DFT results

Compound  System  Method  Remark  Result
α-cristobalite SiO2(101) with 4.9 single silanols per nm²  reaction O-GaEt2* + H2O + H2O → O-GaEt(OH)* + C2H6 + H2O (co-reactant's ligand exchange; following O-H* + GaEt3 → O-GaEt2* + C2H6; the grafted Ga is bonded to one O and one OH of the surface), 1.63 nm² cell  RPBE//r²SCAN+rVV10  r2SCAN+rVV10 missed its lab check on barriers  transition-state energy relative to the adsorbed state 1.07 eV; TS energy vs. separated reactants 0.20 eV; backward barrier from the adsorbed products 0.92 eV
Si(100)-(2×1):F with one F per dimer atom  etch step F2(g) → F (on a further Si and a further Si) + F (on the site's neighbour Si), with the surface's Si-Si parted (the first reaction of F2 near the Si-Si dimer bond of (*O)2(*SiF)SiF; O inserted in two of its back bonds), periodic slab with a lateral area of 1.18 nm²  RPBE//r²SCAN+rVV10  r2SCAN+rVV10 missed its lab check on barriers; another bond may react more easily  intrinsic activation barrier (referenced to the adsorbed reactants) 0.13 eV; E_TS (relative to separated reactants) 0.28 eV; reverse barrier 5.88 eV; overall E_a (max. rise from any state to a later state) 0.28 eV